Computed values

* Li4MnGeO6 (space group C2): r2SCAN+U mean atomic volume 8.3 Å3/atom
* Na3Zn2SbO6(131) (space group C2/m): r2SCAN IP 5.01 eV
* CaGa2S4(0001) (space group R-3m): r2SCAN+rVV10 surface energy γ 0.13 J/m²
* Cu2SiSe3 (space group Cc): r2SCAN+rVV10 density 5.32 g/cm^3, energy relative to competing phases 17 meV/atom, E_coh 3.87 eV atom⁻¹ [expt.: density 5.237 g/cm³ (β, monoclinic, X-ray density)]